1. amorphous In-Ga-Zn-O (In:Ga:Zn = 2:1:3), O atom (bonded to 2 Ga and 1 Zn; 3.30 Å from the defect) at an O vacancy holding one H (charge -1; as H on metal; the missing O was bonded to 2 In and 2 Zn; nearest metals In at 2.2 Å, In at 2.3 Å, Zn at 2.4 Å, Ga at 2.9 Å and Zn at 3.0 Å): DFT (r2SCAN) (remark: such values missed their lab check; a learned potential made the glass; it may ionize in a larger cell; metals trap two of the electrons, and in HSE06 such forms are almost never as stable as charge +1) quadrupole coupling C_Q of ¹⁷O 5.36 MHz, field-gradient asymmetry η 0.45
2. Rh2Si (rhodium silicide) (Pnma), Co2Si-type structure, axes b < a < c, in tension along [010], other stresses relaxed: RPBE (remark: past the first instability in r2SCAN) true tensile stress (at 12.5% tensile strain) 16.3 GPa, true tensile stress (at 15% tensile strain) 17.7 GPa, true tensile stress (at 17.5% tensile strain) 18.5 GPa, true tensile stress (at 18.8% tensile strain) 18.2 GPa, true tensile stress (at 20% tensile strain) 17.1 GPa
3. amorphous GeSe2, reaction Ge-Se + HBr → Ge-Br + H-Se of one molecule with one Ge-Se bond, at one 2.44 Å bond picked for a low product, with the attacked Ge bonded to 2 Se, and the leaving Se to 2 Ge at an angle of 94° to the bond: transition-state theory on r²SCAN+rVV10 (remark: not checked against measurements; a learned potential made the glass; may be several orders of magnitude too high; leaves out any barrier to the bond's final parting; no tunnelling or back reaction) log10 of the rate constant in s⁻¹ (once the molecule is beside the bond, 25 °C) 7.0, log10 of the rate per bond in s⁻¹ (in equilibrium with the gas at 1 bar, 25 °C) 1.0
4. SiO2(101) surface in the α-cristobalite phase with a silanol number of 4.9 OH/nm² (single silanols), etch step (*CH2)SiF3 + HF(g) + NH3(g) → *CH3 + NH3(g) + SiF4(g) (HF breaking the last Si-C back bond, with NH3 as the proton's relay), 1.63 nm² cell: rev-vdW-DF2//r²SCAN+rVV10 (remark: not checked against measurements) reaction energy (from the separated reactants to the separated products) -0.96 eV, reaction energy (from the separated reactants to the separated products, at the best site found) -1.00 eV, reaction energy (from the separated reactants to the adsorbed products, before desorption) -1.54 eV, desorption energy of both gaseous products 0.59 eV
5. second intermediate (IM2) in the aqueous-phase, H3PO4-promoted hydrolysis of the Si-N bond of silicon nitride modeled as the cluster Si(NH2)3-NH2, 3 further explicit waters, etchant at 1 mol/L, associative path; at this point: adduct: ωB97M-V/SMD//B3LYP-D4 Si-O Wiberg bond order (new bond) 0.68
6. Cu (Fm-3m), substitutional Bi (Cu site) at the 1/2⟨110⟩ dislocation of 60° character, Burgers vector 1/2⟨110⟩, line along ⟨110⟩, glide plane (111), one defect per 7.6 Å of line: r²SCAN on PBEsol geometries (remark: this method missed its lab check) binding energy to the dislocation (positive if they attract) 0.73 eV
7. anatase (TiO2), Co_Ti defect, charge +1, spin 1, about Cs symmetry, nucleus: O with 3 Ti at 1.92 to 1.99 Å, 4.22 Å from the atom with the most spin, mean of 2 alike: hybrid DFT (HSE06) (remark: a lower, rearranged state exists) principal ¹⁷O hyperfine value (smallest in size) -0.69 MHz, principal ¹⁷O hyperfine value (middle in size) -0.74 MHz, principal ¹⁷O hyperfine value (largest in size) -8.01 MHz, core-polarization part of the isotropic ¹⁷O hyperfine coupling 1.91 MHz
8. monoclinic (P21/c) Hf0.5Zr0.5O2 with Al on 6.25% and Ti on 3.12% of cation sites and compensating vacancies on 1.56% of O sites, stress-free, one quasi-random Zr15Hf14Al2TiO63 cell: DFT (r2SCAN) (remark: not checked against measurements) shortest edge of the pseudocubic cell 5.122 Å, middle edge of the pseudocubic cell 5.145 Å, longest edge of the pseudocubic cell 5.325 Å
9. α-Al2O3, Hf_Al-Ge_Al, charge 0, atom: Ge with 3 O at 1.87 Å, part of the defect: DFT (r2SCAN) Bader charge of Ge (ground state) 1.45 e
10. subsurface interstitial O under the ferromagnetic Co(0001) surface, the most weakly bound atom of an adsorbed layer of 4.2 O atoms/nm² (2 per cell), with the others left on the surface, most stable site 2.15 to 4.3 Å deep: RPBE on rescaled rev-vdW-DF2 geometries (remark: the same calculation in rev-vdW-DF2 missed its lab check on pure metals) energy relative to O on the surface 2.54 eV
11. reaction [Au(C2H4O2)(OH)(H2O)2]²⁺ + C2H3O2⁻ ⇌ [Au(C2H3O2)2(H2O)2]⁺ + H2O in aqueous solution, ligand, in any protonation state: acetate: DLPNO-CCSD(T)/CBS//B3LYP-D4 plus ωB97M-V/SMD solvation with no outer waters (remark: the same calculation in ωB97M-V/SMD missed its lab check; the method's mean absolute error on like measurements is 9.5 log units) log10 of the binding constant at 25 °C 20.1
12. β-Si3N4(0001) terminated with 6.0 NH2 and 6.0 NH groups per nm², reaction N-ZrCl3* + NH3 + NH3 → N-ZrCl2(NH2)* + NH3·HCl (co-reactant's ligand exchange; following N-H* + ZrCl4 → N-ZrCl3* + HCl; the grafted Zr is bonded to one N and three NH2 of the surface), 1.50 nm² cell: ωB97M-V//r²SCAN+rVV10 (remark: not checked against measurements) co-adsorption energy of both molecules before reaction (negative if bound) -0.91 eV, reaction energy (from the separated reactants to the adsorbed products, before desorption) -0.25 eV
13. amorphous indium-gallium oxide (1:5 In:Ga), O atom (bonded to 1 In and 2 Ga; 3.99 Å from the defect) (the lower in coupling of 2 such) at interstitial H (charge +1; as a hydroxyl; nearest metals Ga at 2.4 Å, Ga at 2.6 Å, Ga at 2.7 Å, In at 2.8 Å and In at 2.9 Å): DFT (r2SCAN) (remark: such values missed their lab check; a learned potential made the glass) quadrupole coupling C_Q of ¹⁷O 4.52 MHz, field-gradient asymmetry η 0.56
14. the reaction Ti(N(CH3)2)4* + H* → Ti(N(CH3)2)3* + HN(CH3)2* on Si/Ti-terminated C54-TiSi2(131) (axes a < b < c): optB88-vdW//rev-vdW-DF2 (remark: this method puts whole depositions too far uphill) reaction energy (each species adsorbed separately) -1.79 eV
15. alpha-Ga2O3 (R-3c), Be_Ga defect: r²SCAN with HSE06 band edges (remark: the carriers may be the host's own; a charge may not be stable; a further charge may be stable; this method missed its lab check) highest stable charge 3 e
16. HfZrO4 (hafnium zirconium oxide) (Pc), Ta_Hf-La_Zr, polar orthorhombic phase, Hf and Zr in alternate (001) planes, charge +1, spin 1/2, about C1 symmetry, nucleus: Hf with 7 O at 2.01 to 2.33 Å, 2.08 Å from the atom with the most spin: hybrid DFT (HSE06) (remark: a lower, rearranged state exists; the isotropic part lacks core polarization) isotropic ¹⁷⁷Hf hyperfine coupling a -24.8 MHz, axial ¹⁷⁷Hf hyperfine coupling b (A∥ = a + 2b) -1.03 MHz
17. monoclinic HfO2 (P2_1/c), La_Hf-F_O, in its lowest form at each charge: DFT (r2SCAN) (remark: the supercell may bias an open shell's anisotropy; not checked against measurements) slope of the formation energy with tensile biaxial strain in the (001) plane (charge +1, Fermi level at the valence band top) -198 meV/%, slope of the formation energy with tensile strain under uniaxial stress along [100] (charge +1, Fermi level at the valence band top) -17 meV/%
18. hydrolysis of the Ge-Ge bond in Ge(OH)F2-GeH3 (a cluster model of germanium) in aqueous solution, 3 further explicit waters, in pure water, associative path: LC-ωPBE-D3(BJ)/SMD//B3LYP-D4 (remark: this method missed its lab check) Gibbs energy of the reactant complex relative to the separated reactants (25 °C) 22.5 kJ/mol, Gibbs energy of the first transition state relative to the separated reactants (Ge-O forms and H transfer, 25 °C) 52.7 kJ/mol, Gibbs energy of the first intermediate relative to the separated reactants (adduct, 25 °C) 31.9 kJ/mol, Gibbs energy of the second transition state relative to the separated reactants (Ge-Ge breaks, 25 °C) 190.2 kJ/mol, Gibbs energy of the second intermediate relative to the separated reactants (with the bond broken and a new group on the center, 25 °C) 184.7 kJ/mol, Gibbs energy of the product complex relative to the separated reactants (25 °C) 23.7 kJ/mol
19. GaSb (gallium antimonide) (F-43m), in tension along [211], other stresses relaxed: DFT (PBEsol) (remark: not checked against measurements) engineering tensile strain at the peak stress 20 %
20. MnCl2(10-14), reaction Mn(CNCH3)* + CNCH3(g) → Mn(CNCH3)2* at a top Mn atom (originally bonded to 5 Cl), 1.58 nm² cell: r²SCAN+rVV10 (remark: not checked against measurements; a state may be metastable) reaction energy of the ligand's uptake -0.64 eV
21. copper at the [1-10] tilt Σ3 (111) symmetric coincidence-site-lattice grain boundary in BCC Ta, one solute atom per 0.76 nm²: DFT (PBEsol) (remark: only its sign in r2SCAN was checked against measurements) Rice-Wang change in the work of separation per solute atom (negative if embrittling) (solute at its most stable site on either fracture surface) -0.01 eV
22. a free-standing (001) film of 6 cation layers cut from antipolar orthorhombic (Pbca) HfO2, indexed on a 10.0 × 5.2 × 5.0 Å cell, bare, doped with 2 La for Hf and 1 O vacancy per 52 Å² cell, dopants in the outermost cation layer: one-shot HSE06 on r²SCAN+rVV10 orbitals and geometries (remark: not checked against measurements) solution energy (taking up hexagonal La2O3 and giving off monoclinic HfO2) -0.552 eV per La
23. O vacancy with added NH near the interface of Al2O3 on As-terminated In0.5Ga0.5As(001), 1.0 Å into the amorphous Al2O3 from interface 1, the upper As-terminated (001) face of In0.5Ga0.5As against Al2O3: HISS (remark: one site in one model; includes a wider rearrangement of the stack; not checked against measurements) passivation reaction energy (negative if exothermic) exchanging atoms with N2 molecules and H2 molecules (Fermi level at mid-gap of In0.5Ga0.5As) -2.33 eV, passivation reaction energy (negative if exothermic) from NH3, releasing H2 (Fermi level at mid-gap of In0.5Ga0.5As) -1.10 eV
24. reaction Si2H6* + Cl* → SiH3SiH2* + HCl* on Ru/Si-terminated CsCl-type RuSi(110) precovered with 7.2 Cl per nm², 0.97 nm² cell: r²SCAN+rVV10//rev-vdW-DF2 (remark: the same calculation in rev-vdW-DF2 missed its lab check on clean surfaces' barriers; the surface itself rearranges; the layer rearranges into a higher form than its reference, and a lower one may exist; the barrier may be far too high, as the path may not begin at the reactant's lowest pose) activation barrier from the separately adsorbed reactants 1.60 eV